First-principles data

trigonal AlInCO (P3m1, No. 156) by r²SCAN => density of states within about 0.4 eV of the Fermi level 0.139 states/eV per atom
Mg2Cd2SSeTe2 (Pmm2) by LDA => bulk modulus 47 GPa
tetragonal Zr$_4$Ti$_4$N$_5$ (P$\bar{4}$m2, No. 115), substitutional Pb on the Ti site (site 1 of 2), 1 in 8 by PBEsol => density of states within about 0.4 eV of the Fermi level 0.550 states/eV per atom
MnP-type NiSi (Pnma), (001) surface, 8.3 Å film by revPBE => work function 4.3 eV [experiment: NiSi (Pnma): work function 4.82 eV]
antifluorite Mg2Sn (Fm-3m), (111) surface, 11.7 Å film by SevenNet-l3i5 (machine-learned potential) => surface energy 0.4 J/m2
monoclinic ordered Zr$_{0.5}$Ti$_{0.5}$O$_2$ (C2/m, No. 12), (110) surface, 7.4 Å film by LDA => electron affinity 4.1 eV
rock-salt LiF, (001) surface, 13.7 Å film by MS2 => ionization potential 7.9 eV [experiment: LiF (Fm-3m): ionisation energy 12.3 eV (approximate; called work function, vacuum level to valence band top)]
CoNiSi4 (Pmmn), neutral Co-on-Ni antisite, 24-atom cell by PBEsol => density of states within about 0.4 eV of the Fermi level 0.229 states/eV per atom
monoclinic ordered Sn$_{0.5}$Ge$_{0.25}$Si$_{0.25}$O$_2$ (C2/m, No. 12) by PBE => volume 11 Å³/atom
c-BN, (110) surface, 5.1 Å film by RPBE => ionization potential 6.3 eV
rhombohedral AlBAs$_2$ (R3m, No. 160), (11$\bar{2}$0) surface, 9.3 Å film by revPBE+D3(BJ) (remark: doubtful: it includes the strain energy of another functional's geometry) => surface energy 1.0 J/m2
orthorhombic ordered Ge$_{0.5}$Si$_{0.5}$O$_2$ (Cmmm, No. 65), substitutional N on the O site (next to 2 Ge and 1 Si), 1 in 16 by PBEsol => net spin moment of the cell 1 μB, largest spin moment on one atom 0.530 μB
cubic InAs (Pa$\bar{3}$, No. 205), (001) surface, 3.8 Å film by MACE-MPA-0 (machine-learned potential) => surface energy 0.3 J/m2 [experiment: InAs (F-43m): surface energy 0.43 J/m² (single crystal, (110) face, indentation)]
Ti2ZrS6 (P-3m1) by optB88-vdW => calculated gap between filled and empty levels 0.157 eV
trigonal Rb$_4$GaVF$_{12}$ (P$\bar{3}$m1, No. 164), neutral F monovacancy (1-fold site), 36-atom cell by r²SCAN (remark: doubtful: the moment doesn't fit the electron count, so bands are partly filled on this k-mesh) => net spin moment of the cell 0.752 μB, largest spin moment on one atom 0.646 μB
BiSbBr6 (C2) by vdW-DF-cx => formation energy -1.0 eV/atom
scheelite-type AgO$_4$I by r²SCAN => calculated smallest direct gap 0.747 eV
tetragonal ordered Hg$_{0.5}$Zn$_{0.5}$Te (P$\bar{4}$m2, No. 115), substitutional In on the Zn site, 25% In by PBE => lattice constant a 4.593 Å, lattice constant c 6.564 Å, mean distance from the doped site to its 4 nearest neighbours 2.893 Å, change in volume per atom 4.820 %
2H-SnS2 (P-3m1), sheet, 2 layers by PBE+D3(BJ) => ionization potential 6.7 eV [experiment: SnS2 (P-3m1): ionisation energy 6.44 eV (single crystal, 300 K, slight surface contamination, possible band bending, XPS)]
L10 NiFe (P4/mmm), neutral O interstitial, 32-atom cell by r²SCAN => largest shift of a host atom 0.151 Å
trigonal SnO$_2$ (P3$_1$21, No. 152), (0001) surface, 8.3 Å film by PBEsol => electron affinity 5.6 eV [experiment: SnO2 (P42/mnm): electron affinity 4.8 eV]
ilmenite-type LiTaO$_3$ (R$\bar{3}$, No. 148), (0001) surface, 4.8 Å film by PBE => calculated smallest direct gap 4.522 eV [experiment: bulk LiTaO3 (R3c): smallest direct gap 4.9 eV (298 K)]
monoclinic Bi$_2$S$_2$Se (P2/m, No. 10) by RPBE+D3 => electron effective mass 0.18 m_e
tetragonal BaFe$_2$S$_4$ (I4/m, No. 87), (100) surface, 10.9 Å film by LDA (remark: doubtful) => density of states within about 0.2 eV of the Fermi level 0.839 states/eV per atom